Simulation summary

crystal	symmetry	system	theory	remark	largest magnetic moment on any atom calculated with PBEsol+U+V [μB]
Dy3CrO6	R-3	element: Cr	PBEsol+U+V (U and V by linear response)	4f moments left out	2.57